Simulation summary

rocksalt ZrN (space group Fm-3m, No. 225), O(N) defect, 1 out of 16; r2SCAN; density of electronic states g(E) within roughly 0.4 eV on either side of the Fermi level 0.312 states/eV per atom
Sn2CuAg5 (space group Pm, No. 6); LDA; density of electronic states g(E) within roughly 0.4 eV on either side of the Fermi level 0.269 states/eV per atom